Calculated properties

the reaction CCHCHCHCO* → CCHCHCHC* + O* on Ni(111) by harmonic transition-state theory on r2SCAN+rVV10//rev-vdW-DF2 (remark: the same calculation in rev-vdW-DF2 missed its lab check on barriers) → decadic logarithm of the forward rate coefficient in s⁻¹ at 200 °C 5.1, decadic logarithm of the forward rate coefficient in s⁻¹ at 300 °C 6.5, decadic logarithm of the forward rate coefficient in s⁻¹ at 400 °C 7.6, log10 k_b (s⁻¹ per site, unit coverages) at 300 °C 1.1
reaction Mo((CH3)3CNH2)((CH3)3CN)(NH2)* → Mo((CH3)3CN)(NH2)* + (CH3)3CNH2* on Mo/N-terminated β-Mo2N(001) by r2SCAN+rVV10//rev-vdW-DF2 (remark: this method puts whole depositions too far uphill; the program warned about an electronic state) → reaction energy with each species adsorbed separately -0.55 eV
bare W(100), one impact of a neutral 25 eV He atom, incident along the normal, on a line that passes 1.46 Å from W at the top and 1.59 Å from W at the top, slab at 0 K by PBEsol molecular dynamics (remark: not checked against measurements; the slab relaxed to another structure in this functional; one trajectory, not a mean) → d_max(He) below the top atom of the target (negative above it) 3.92 Å, greatest recoil energy of any of the slab's atoms 2.76 eV
gas-phase silylation reaction WCl5 + SiH4 → W(SiH3)Cl4 + HCl by ωB97M-V//ωB97X-D3(BJ) (remark: not checked against measurements; strong spin-orbit coupling is left out) → doublet TS enthalpy relative to isolated reactants (T = 298 K) 109.7 kJ/mol
tetragonal ZrO2 in P42/nmc with Ce on 12.5% of cation sites, dopants filling adjacent cation planes in sequence, normal to c of the polar phase, fully relaxed Zr28Ce4O64 supercell by HSE06 (remark: not checked against measurements) → pseudocubic short-axis length 5.117 Å, intermediate pseudocubic lattice parameter 5.122 Å, length of the longest pseudocubic cell edge 5.236 Å
Ga-doped layered hexagonal Al0.75Sc0.25N (16.7% of cation sites, layers held flat), pinned to the wurtzite polymorph's (0001) surface mesh, biaxial in-plane strain of 0%, cation disorder from a single Al28Sc12Ga8N48 SQS by r2SCAN+rVV10 (remark: not checked against measurements) → relative energy (wurtzite film = 0) 331.4 meV per formula unit
electron-induced heterolytic cleavage GaCl2(OSiH3) → GaCl(OSiH3)⁺ + Cl⁻ in the gas phase by B2GP-PLYP-D3(BJ)//ωB97X-D3(BJ) (remark: not checked against measurements) → thermochemical threshold at 0 K 8.42 eV
3-layer stack of WSi2N4 in AbBcBbA BcCaCcB AbBcBbA stacking, sites labeled bottom to top, uppercase for anions and lowercase for cations by rev-vdW-DF2 (remark: not checked against measurements) → avg. ESP at layer 2 atoms minus avg. ESP at layer 1 atoms (bottom-up numbering) 137.1 mV, avg. ESP at layer 3 atoms minus avg. ESP at layer 2 atoms (bottom-up numbering) -137.1 mV
gaseous Hf(CH3)Cl3 by ωB97X-D3(BJ) → dipole moment μ 1.23 D
gaseous MoO(Me-amd)⁻, triplet, anion of: (N,N'-dimethylacetamidinato)oxomolybdenum by ωB97M-V//ωB97X-D3(BJ) (remark: a ground state's spin is unsure) → relative electronic energy of the quintet state (triplet = 0) 0.30 eV
Al2O3/Ga-terminated GaAs(001), Al atom (bonded to 5 O at 1.75 to 1.96 Å; 5.5 Å into the amorphous Al2O3 from the interface) in a stack by PBEsol ΔSCF on HSE06 geometries (remark: atoms' shifts narrowly missed their lab check; one small model of the interface; the frozen core made Al's shifts 12% off in test molecules) → E_B − ⟨E_B⟩ for Al 2p (average taken inside the amorphous Al2O3) -0.50 eV, initial-state contribution to the Al 2p core-level shift relative to the mean line inside the amorphous Al2O3 -0.43 eV, final-state term of ΔE_B(Al 2p) relative to the mean line inside the a-Al2O3 -0.07 eV
gaseous Ta(NMe2)3 by r2SCAN-D4//PBE0-D3(BJ) → E(S = 1) − E(S = 0) 15.6 kJ/mol